First-principles data

PBEsol gives tetragonal MoZr2Y2H6 in I4/mmm, #139 a formation energy of -0.56 eV per atom.
r2SCAN+rVV10 gives monoclinic Ga3Te4Cl in P2_1/m, #11 a mean electron effective mass of 0.18 electron masses.
r2SCAN predicts that tetragonal Bi3RhSr in I4mm, #107 has a calculated band gap of 0.00 eV.
r2SCAN, averaged at 300 K predicts that monoclinic Ga5Sc3O12 in P2_1, #4 has a mean hole mass of 9.10 mₑ.